Computed values

compound, symmetry, system, observed, method, formation enthalpy [eV/atom]
CsAuTe, Pmma, -, -, r2SCAN+rVV10, -0.79
K2NiF4-type Sr2RuO4, -, -, -, r2SCAN meta-GGA, -2.36
Sc5MoN6, P-1, -, -, r2SCAN meta-GGA, -1.91
Mg14GaBi, P-6m2, -, -, r2SCAN meta-GGA, -0.03
CaPtGa, Pnma, -, -, r2SCAN meta-GGA, -0.99
GaAl2As3, Cc, -, -, r2SCANh, -0.59
Li4Ba3As4, Immm, -, -, r2SCAN+rVV10, -1.13
La8Ru3Ir2, C2/m, -, -, r2SCAN meta-GGA, -0.44
MgZnS2, P-4m2, -, -, r2SCAN meta-GGA, -1.30
Fe13Si3, Pm-3m, -, -, r2SCAN meta-GGA, -0.15
Na3BiO4, P2/c, -, formation enthalpy = -291 kcal/mol (298 K), HSE06 hybrid DFT, -1.35
ZrMnAl, Amm2, -, -, r2SCAN+rVV10, -0.42
chalcopyrite AgGaTe2, -, -, formation enthalpy = -140.2 kJ/mol, r2SCAN meta-GGA, -0.34
Ag2Cl3, R-3c, -, -, r2SCAN+rVV10, -0.62
Ti3NbIn2C2, P3m1, -, -, r2SCAN meta-GGA, -0.74
CaMnSe2, R-3m, -, -, r2SCAN meta-GGA, -1.57
BiSc3Te2, Immm, -, -, r2SCAN+rVV10, -1.15
RuAs4, P21/c, -, -, r2SCAN meta-GGA, -0.25
Ag2GaBSe4, P1, no spin, -, r2SCAN+rVV10, -0.32
cubic BaSnO3, -, -, -, r2SCANh, -2.46
(C2H10N2)Br2, C2/m, -, -, r2SCAN+D4, -0.40
Sr3Al2As4, Pnma, -, -, HSEsol, -1.11
AgCuCdSiSe4, I-4, -, -, HSE06+D3, -0.44
VMnCoGa, F-43m, no spin, -, r2SCAN meta-GGA, -0.19
CaO2, Pa-3, -, "CaO2 (C11, I4/mmm): formation enthalpy = -652.7 kJ/mol (298.15 K)", r2SCAN meta-GGA, -2.09
Tl2CoF5, P4/mmm, -, -, r2SCAN meta-GGA, -2.06
Zr5CuSn3, P63/mcm, -, -, r2SCAN meta-GGA, -0.59
Cd4SeS3, P-43m, -, -, r2SCAN+rVV10, -0.77
AgCuCdSnSe4, I-4, -, -, r2SCAN meta-GGA, -0.42
Rb2TcCl6, Fm-3m, -, -, r2SCAN+rVV10, -1.75
Ca2MnSbO6, C2/m, -, -, r2SCAN+U, -2.52
wurtzite-derived Zn3MoN4, -, -, -, r2SCAN+D4, -0.41